formula  space group  case  method  remark  result
(001)-oriented polar orthorhombic Hf0.5Zr0.5O2 (space group Pca2_1) between short-circuited (110)-oriented tungsten electrodes  -  8-cation-layer monodomain film, cation-ordered, sharp interfaces, bcc W electrodes strained to the film lattice, 1/6 excess O per terminal cation at the top interface, P referenced to cubic fluorite and directed away from the top electrode  RPBE on r²SCAN+rVV10 geometries  not checked against measurements  through-thickness electric field in the film (positive along P, negative against it) 2.5 MV/cm
SiHCl2 on Si-terminated NiSi2(111) with a preadsorbed CO density of 7.8 × 10¹⁴ cm⁻²  -  A = 1.15 nm²  rev-vdW-DF2  an adsorbed state may be short-lived; the layer has a lower arrangement that the search missed; the layer is metastable  shortest Si-Si bond length at the adsorbate/surface interface 2.34 angstrom; longest chlorine-silicon bond length in the adsorbate 2.08 angstrom; silicon–hydrogen bond length in the adsorbate 1.49 angstrom
initially bare Au(100), after adsorbing 3.0 I per nm²  -  removal of one surface atom as AuI3(g), 1.34 nm² cell  r²SCAN+rVV10  not checked against measurements; an upper bound  ΔE_removal at the most favorable site found, with any ligands drawn from the surface 5.69 eV
atomic hydrogen (one atom) on free-standing pristine ML 1H-WS2  -  -  transition-state theory on r²SCAN+rVV10  not checked against measurements; bonds of the sheet break open; the atom probably desorbs more easily than it passes; rough, by a factor of ten or more; no tunnelling  log10 of the jump frequency in s⁻¹ from the landing site over the through-membrane barrier at 25 °C -3.6; log10 ν₀ for crossing through the sheet from the landing site, 25 °C (ν₀ in s⁻¹) 13.4; log10 of the jump frequency in s⁻¹ from the landing site over the through-membrane barrier at 400 °C 5.7; log10 ν₀ for crossing through the sheet from the landing site, 400 °C (ν₀ in s⁻¹) 13.2
α-Al2O3(0001) slab with a fluorinated surface holding 15.3 F per nm²  -  ligand transfer F* + Al(CH3)3 → CH3* + AlF(CH3)2, which hands CH3 to a top Al atom (originally bonded to 3 O and 3 F; already with 2 CH3 in place of as many F), cell area 1.37 nm²  ωB97M-V//r²SCAN+rVV10  not checked against measurements  E_ads of the reactant prior to reaction (more negative = stronger binding) -0.52 eV
cleavage of Si(SiH3)2(OH)-H at the Si-H bond by F⁻ in the presence of NH4⁺ in aqueous solution, as a model of silicon  -  associative reaction path, 1 M etchant as a preformed complex, 3 added explicit waters  ωB97M-V/SMD//B3LYP-D4  this method missed its lab check  electronic energy change on forming the reactant complex from the isolated reactants -47.2 kJ/mol; ΔE_elec of TS1 (Si-F formation) vs. separated reactants -28.1 kJ/mol; E_elec rel. to isolated reactants (INT, adduct) -31.7 kJ/mol; Eel(TS2, Si–H breaking and H transfer) − Eel(separated reactants) 20.2 kJ/mol; electronic energy of the product complex relative to the isolated reactants -78.9 kJ/mol
amorphous Ta2O5 with 4.7 OH per nm²  -  C atom (in C3H7AlO; bonded to 3 H and C; 0.7 Å above the adsorbate-free surface's top heavy atom) of the adsorbed product of the step O-H* + O-AlMe(OiPr)* → (O)2Al(OiPr)* + CH4 (earlier: AlMe2(OiPr) monomer binds at O-H and loses Me as CH4), coverage 0.79 per nm²  r²SCAN+rVV10  one small patch, and a learned potential made the glass; the surface is metastable, as it has a lower form; the product may have lower forms  C-H bond distance 1.09 angstrom; bond distance R(C–C) 1.52 angstrom
ligand substitution in water ([Y(C6H4O2)(H2O)7]⁺ + C6H4O2²⁻ ⇄ [Y(C6H4O2)2(H2O)4]⁻ + 3 H2O)  -  ligand, in any protonation state: catecholate  PBE0-D3(BJ)/SMD//B3LYP-D4 with no outer waters  the same calculation in ωB97M-V/SMD missed its lab check; the method's mean absolute error on like measurements is 10.0 log units  common logarithm of the equilibrium binding constant at 25 °C 22.8
amorphous indium-gallium oxide (2:1 In:Ga)  -  O atom (bonded to 2 In and 2 Ga; 3.97 Å from the defect) at an O vacancy (charge 0; the missing O was bonded to 1 In and 2 Ga; nearest metals Ga at 1.5 Å, In at 2.1 Å, Ga at 2.1 Å, In at 3.0 Å and In at 3.5 Å)  DFT (r2SCAN)  such values missed their lab check; a learned potential made the glass; the sign means little, as η is near 1  ¹⁷O C_Q 1.67 MHz; ηQ 0.92
4L GaSe (AbbA/CaaC/AccA/CaaC)  -  site order: bottom to top, uppercase = anion  rev-vdW-DF2  not checked against measurements  valence band edge referenced to the upper vacuum level -5.438 eV; conduction band edge with respect to the vacuum level above the slab -4.395 eV
titanium diboride  P6/mmm  Pt solute, chemical potentials bounded by the elemental phases or spontaneous vacancy formation, competing compounds not considered  PBEsol on r²SCAN geometries  the same calculation in r2SCAN missed its lab check; may not be converged with the cell's size; this route is in doubt  Ti-rich equilibrium activation enthalpy of diffusion via V_Ti, with its most stable site as the zero of energy 12.27 eV; activation energy for Ti-vacancy-mediated diffusion at equilibrium under B-rich conditions, referenced to the most stable site 6.97 eV
2H-MoS2 (P63/mmc) substitutionally doped with nitrogen to 5.8×10²⁰ cm⁻³ (1.56% of the sulfur sites)  -  layered bulk, neutral dopants in a periodic supercell, undoped r2SCAN+rVV10 lattice parameters, without SOC  r²SCAN on r²SCAN+rVV10 geometries  not checked against measurements  hole Fermi energy (Ev − EF) with the acceptors replaced by host atoms and their holes compensated by jellium 0.320 eV